Calculated properties

## CaHgF5 [C2/c]
r2SCAN shifted to the HSE06 gap results
refractive index at 589 nm for light polarized along c: 0.82
refractive index n at 589 nm for polarisation normal to (100): 1.05
n_b(589 nm): 2.28